Computed values

* Ni2Ge3O8 [C2/m], (100) surface, 9.4 Å film: LDA ionization potential 5.6 eV
* V₂Ti₂O₇(010) surface [P1̄, no. 2], 10.0 Å thick film: HSE06 ionization potential 6.9 eV
* Sb2Te3 [Fdd2], (110) surface, 9.5 Å film: HSE06 ionization potential 4.8 eV
* Tl₂MnSnCl₆(112̄0) surface [R3̄, no. 148], 11.1 Å thick film: LDA (remark: not the ground state) ionization potential 5.6 eV